First-principles data

At the PBEsol ΔSCF on r²SCAN geometries level, a vacancy of Zr next to interstitial H in ZrSiO4 (I41/amd) (charge -3, atom: O with 1 H at 0.98 Å, 1 Si at 1.64 Å and 1 Zr at 2.27 Å, 1.0 Å from the defect) (remark: such values missed their lab check) shows a core-level O 1s binding-energy shift (relative to the perfect crystal) of 0.92 eV.

According to r²SCAN+rVV10, the reaction O-H* + AlBr3 → O-AlBr2* + HBr (first ligand exchange) on hydroxylated α-Al2O3(0001) with 15.3 bridging OH/nm² (1.37 nm² supercell) (remark: not checked against measurements) has a reaction energy (from the separated reactants to the separated products, at the best site found) of -1.86 eV.

According to HSE06 on r²SCAN geometries, an O atom (bonded to 2 In and 2 Ga; 2.72 Å from the defect) at an O vacancy holding one H (charge -1; as H on metal; the missing O was bonded to 2 In, 1 Ga and 1 Zn; nearest metals Zn at 1.8 Å, Ga at 2.0 Å, In at 2.2 Å, In at 2.6 Å and In at 3.3 Å) in non-crystalline In–Ga–Zn oxide with [In]:[Ga]:[Zn] = 3:2:1 (remark: such values missed their lab check; a learned potential made the glass; it may ionize in a larger cell; metals trap two of the electrons, and in HSE06 such forms are almost never as stable as charge +1; includes a lasting rearrangement of the glass) has a quadrupole coupling C_Q of ¹⁷O of -3.07 MHz.

At the PBE0-D3(BJ) on r²SCAN+rVV10 geometries level, the reaction Si-H + HBr → Si-Br + H2 of one molecule with one Si-H bond in a-SiCN:H with 21 at.% H (modeled as Si46N32C26H28) (arithmetic mean across 3 typical bonds) (remark: barely checked against measurements; the glass is a bond-switching model; this glass's gap and easiest reactions may be those of defects; probably about 0.2 eV too low, to judge by coupled cluster on molecules; many such bonds gave no path) shows a transition-state energy (relative to the free gas and the empty glass) of 1.16 eV and an activation barrier (from the molecule's lowest state beside the bond) of 0.73 eV.

According to BEEF-vdW on rev-vdW-DF2 geometries, an ordered monolayer of the thiol C2H6S (R-SH → RS* + ½ H2, R = ethyl) on bare (110)-oriented RuAl surface (Γ = 3.19 molecules nm⁻², 2/cell) (remark: not checked against measurements; r2SCAN+rVV10's magnetism here may be an artefact) has a reaction energy per molecule (from the uncoated surface and the gas, negative if favourable) of -1.78 eV and a work function of the uncoated surface of 4.91 eV.

According to HSE06 hybrid DFT, the carbon–scandium complex (CO–ScHf) in ferroelectric orthorhombic HfO2 (charge 0, spin 1/2, on the O site with 3 Hf at a mean 2.10 Å, about C1 symmetry, nucleus: Hf with 6 O at 2.09 to 2.36 Å and 1 C at 2.21 Å, 2.21 Å from the atom with the most spin) (remark: this charge is never the stable one; the electron may be partly the host's own; the isotropic part lacks core polarization) has a principal ¹⁷⁷Hf hyperfine value (smallest in size) of 26.9 MHz, a principal ¹⁷⁷Hf hyperfine value (middle in size) of 27.7 MHz and a principal ¹⁷⁷Hf hyperfine value (largest in size) of 49.0 MHz.

At the ωB97M-V/SMD//B3LYP-D4 level, the cleavage of the Si–N bond of SiF2-NH in cyclic SiF2NH(SiH2NH), a cluster model for silicon nitride, by aqueous HF2⁻ (associative attack at 1 molar etchant, with 3 more water molecules included explicitly) (remark: this method missed its lab check; the change with temperature is unreliable; rough, as its top isn't a saddle; ωB97M-V's Si-N barriers are far below those from measured etch rates) shows a Gibbs energy barrier at 80 °C (largest rise from the reactants or any minimum reached first) of 35.2 kJ/mol and a log10 of the Eyring rate per bond in s⁻¹ (80 °C, 1 mol/L of etchant) of 7.7.

At the HSE06 hybrid DFT level, a vanadium-for-titanium substitution in anatase TiO2 (I4_1/amd) (μ_tot(q = 0) = 1 μB, μ_tot(q = -1) = 2 μB) shows a transition level above valence band (0/-1) of 2.95 eV and a transition level below conduction band (0/-1) of 0.72 eV.

At the optB88-vdW//rev-vdW-DF2 level, the cleavage of CCCHCCF2* into CCCHCCF* and F* on the Al/Cu-terminated (101) surface of θ-phase CuAl2 (remark: not checked against measurements) shows a reaction energy (each species adsorbed separately) of -1.50 eV.

At the r²SCAN ΔSCF on r²SCAN+rVV10 geometries level, a Mo atom (in ClMoO2; bonded to 2 O and Cl, and to Ge of the surface) of the adsorbed product of the step Ge-H* + MoO2Cl2 → Ge-MoO2Cl* + HCl on Ge(111):H with a single H on every topmost Ge atom (surface coverage 0.80 nm⁻²) (remark: not checked against measurements; the product may have lower forms; less sure, as electrons probably drifted into a level that the hole pulls down; less sure for a transition metal in a compound) shows a core-level Mo 3d5/2 binding-energy shift (relative to Mo bonded to 2 O and 2 Cl in gaseous MoO2Cl2) of -4.25 eV and a final-state (screening) part of the Mo 3d5/2 shift (relative to Mo bonded to 2 O and 2 Cl in gaseous MoO2Cl2) of -2.92 eV.

At the LC-ωPBE-D3(BJ)/SMD//B3LYP-D4 level, the aqueous cleavage of the Si-N bond of Si(OPO(OH)2)(OH)2-NHSiH3 (a cluster model of nitride in phosphoric acid) by H2F3⁻ (associative attack at 1 molar etchant, with 3 more water molecules included explicitly) (remark: this method missed its lab check) shows a Gibbs energy of the reactant complex relative to the separated reactants (25 °C) of -14.1 kJ/mol, a Gibbs energy of the first transition state relative to the separated reactants (Si-F forms and H transfer, 25 °C) of 8.6 kJ/mol, a Gibbs energy of the intermediate relative to the separated reactants (adduct, 25 °C) of -42.4 kJ/mol, a Gibbs energy of the second transition state relative to the separated reactants (Si-N breaks, 25 °C) of -33.7 kJ/mol and a Gibbs energy of the product complex relative to the separated reactants (25 °C) of -82.0 kJ/mol.

At the ωB97M-V//ωB97X-D3(BJ) level, the reactant complex of the gas-phase oxidative addition Rh(MeCp) + CH3CH2I → Rh(C2H5)(MeCp)I (on the triplet surface) (remark: not checked against measurements) shows an enthalpy at 298 K relative to the separated reactants of -88.5 kJ/mol.

At the r2SCAN meta-GGA level, an In atom (bonded to 5 O; 2.75 Å from the defect) at two interstitial H from a split H2 (charge 0; as one H on metal and a hydroxyl; the metals nearest to either H are Zn at 1.6 Å, Zn at 2.4 Å, In at 2.5 Å, Zn at 2.6 Å and In at 2.7 Å) in amorphous In-Zn oxide (In:Zn = 2:1) (remark: not checked against measurements; a learned potential made the glass; with the core hole its sign may differ) shows an initial-state In 1s binding-energy shift (relative to its element's mean in the defect-free film) of -0.01 eV and an initial-state In 1s binding-energy shift (relative to the same atom without the defect) of -0.03 eV.

At the DFT (PBEsol) level, the band of the C-C stretch of CH bonded to two C (mixed with the bend of CH bonded to two C; the 3rd highest in wavenumber of 3 such; one mode per cell) at the reacting site after the step Si-H* + CoCp2 → Si-C5H5* + CoH(C5H5) on (2×1)-reconstructed Si(100) surface with each dimer atom capped by a single H (1.2 nm² surface cell) (remark: the product may have lower forms) shows a harmonic wavenumber of 1027 cm-1.

According to r2SCAN meta-GGA, an In atom (bonded to 6 O; 3.95 Å from the defect) at an O vacancy (charge +2; the missing O was bonded to 2 In and 2 Zn; nearest metals In at 2.2 Å, Zn at 2.2 Å, In at 2.3 Å, Zn at 2.8 Å and Zn at 3.4 Å) in amorphous ternary oxide containing indium and zinc in a mole ratio of 1 to 2 (remark: such values missed their lab check, which had only other elements; a learned potential made the glass) has a quadrupole coupling C_Q of ¹¹⁵In of 339 MHz and a field-gradient asymmetry η of 0.22.

At the rev-vdW-DF2 level, Me-amd adsorbed on Ru(10-15) precovered with 23.6 B per nm² (1.69 nm² cell, Me-amd: N,N'-dimethylacetamidinate) (remark: this method missed its lab check on clean surfaces; the search may have missed a lower arrangement of the layer; the clean surface's cell may differ in width) shows a change in adsorption energy from the clean surface (positive if weaker) of -0.77 eV.